| Crystal | Symmetry | System | Theory | Remark | E_form (E_F at midgap) [eV] |
|---|---|---|---|---|---|
| Rb2NaAl6F21 | C2 | point defect Rb(Na), at the allowed chemical potentials that minimize its formation energy | r²SCAN with HSE06 band edges | By its imaginary polar vibration the perfect crystal would distort at 0 K, and these numbers are for the undistorted form | 0.72 |
| Mo2O4(P2O7) | Pnma | W on Mo's site, site 4c at -0.0 0.25 0.22, in the growth that favours it most | r²SCAN with HSE06 band edges | - | 0.33 |
| BaSbO2Cl | Cmcm | point defect Ba(Sb), at the allowed chemical potentials that minimize its formation energy | r²SCAN with HSE06 band edges | further charges may be stable | 0.93 |
| indium antimonate | P2_1/c | point defect Pm(In), at the allowed chemical potentials that minimize its formation energy | r²SCAN with HSE06 band edges | - | 1.06 |
| Sr3Ta6Si4O26 | P-62m | Ta on Si's site, in the growth that favours it most | r²SCAN with HSE06 band edges | further charges may be stable | -0.05 |
| lithium hexatitanate | C2/m | point defect Ti(Li), at the allowed chemical potentials that minimize its formation energy | r²SCAN with HSE06 band edges | - | -1.65 |
| molybdenum(VI) oxide | P6_3/m | point defect W(Mo), μ_i fixed by the host's decomposition phases | r²SCAN with HSE06 band edges | - | 0.59 |
| anatase titanium dioxide | I4_1/amd | point defect Ni(i), at the allowed chemical potentials that minimize its formation energy | r²SCAN with HSE06 band edges | - | -1.14 |
| rock-salt BaO | Fm-3m | S on O's site, in the growth that favours it most | r²SCAN with HSE06 band edges | - | 1.24 |
| YCuW2O8 | P-1 | point defect Mg(Y), at the allowed chemical potentials that minimize its formation energy | r²SCAN with HSE06 band edges | further charges may be stable | -0.02 |
| beta-NaFeO2-type magnesium tin nitride | - | point defect O(N), Wyckoff position 4a at (0.08, 0.62, 0.38), chemical potentials set by the host's decomposition phases | r²SCAN with HSE06 band edges | - | 0.78 |
| TaOI2 | C2/m | Cl on O's site, in equilibrium with the phases into which the crystal would decompose | r²SCAN+rVV10 with HSE06 band edges | further charges may be stable | 1.68 |
| BaHf2O5 | C2/m | La on Ba's site, site 4i at 0.15 0 0.5, in the growth that favours it most | r²SCAN with HSE06 band edges | further charges may be stable | -1.50 |
| NbSbO4 | Pna2_1 | point defect Nb(i), at the allowed chemical potentials that minimize its formation energy | r²SCAN with HSE06 band edges | further charges may be stable | 0.97 |
| C22H8F8 | P-1 | O on F's site, site 2i at 0.24 0.8 0.23, in the growth that favours it most | r²SCAN+rVV10 with HSE06 band edges | - | 0.60 |
| CeHf3O8 | P1 | Al on Hf's site, site 1a at 0.48 0.51 0.95, in the growth that favours it most | r²SCAN with HSE06 band edges | - | 1.68 |
| hexagonal perovskite barium nickelate | - | point defect H(i), at the allowed chemical potentials that minimize its formation energy | r²SCAN with HSE06 band edges | - | 0.28 |
| MgGeTeO6 | P-31c | Te on Ge's site, in equilibrium with the phases into which the crystal would decompose | r²SCAN with HSE06 band edges | further charges may be stable | 1.22 |
| Sc3Ga5O12 | Ia-3d | point defect Mn(Sc), at the allowed chemical potentials that minimize its formation energy | r²SCAN with HSE06 band edges | further charges may be stable | 0.95 |
| Pb3ZrTi2O9 | Cm | point defect Nb(Zr), at the allowed chemical potentials that minimize its formation energy | r²SCAN with HSE06 band edges | further charges may be stable | -0.44 |
| LaGaOS2 | Pbcm | point defect O(S), Wyckoff 4d, x = 0.34, y = 0.51, z = 0.25, most favourable chemical potentials for this defect | r²SCAN with HSE06 band edges | - | 1.08 |
| diamond (carbon) | - | point defect Ir(C), at the allowed chemical potentials that minimize its formation energy | r²SCAN with HSE06 band edges | - | 10.90 |
| Sr2CaWO6 | P21/c | Nb on W's site, in the growth that favours it most | r²SCAN with HSE06 band edges | - | 0.14 |
| Mg3Nb2O8 | Cmce | point defect Nb(Mg), Wyck. 4a, frac. coords. 0 0 0, most defect-favoring growth limit | r²SCAN with HSE06 band edges | - | 0.51 |
| Al2S3 | I41/amd | Mn on Al's site, site 8e at 0 0.25 0.2, in the growth that favours it most | r²SCAN with HSE06 band edges | further charges may be stable | 0.05 |
| magnesium germanium nitride | I-42d | point defect Gd(Mg), μ_i fixed by the host's decomposition phases | r²SCAN with HSE06 band edges | - | 1.33 |
| Ba4Sn3O10 | I4/mmm | point defect F(O), at (0, 0, 0.21), Wyckoff 4e, for the growth condition that minimizes the defect's E_f | r²SCAN with HSE06 band edges | - | -0.80 |
| Ruddlesden–Popper Ba3Zr2O7 | - | point defect Zr(i), at the allowed chemical potentials that minimize its formation energy | r²SCAN with HSE06 band edges | further charges may be stable | -0.88 |
| La3BO3N2 | Pnma | point defect v(O), 4c site (0.4, 0.25, 0.42), most favorable growth conditions for this defect | r²SCAN with HSE06 band edges | further charges may be stable | -1.30 |
| YOF | P21/c | Hf on Y's site, in the growth that favours it most | r²SCAN with HSE06 band edges | - | -0.76 |
| CaBi6V4O20 | P-1 | point defect Si(V), Wyckoff position 2i (0.34, 0.38, 0.25), at the chemical potential limit that most favours the defect | r²SCAN with HSE06 band edges | further charges may be stable | 0.30 |
| Ruddlesden–Popper Ba3Sn2O7 | - | point defect Sb(Sn), at the allowed chemical potentials that minimize its formation energy | r²SCAN with HSE06 band edges | further charges may be stable | -1.14 |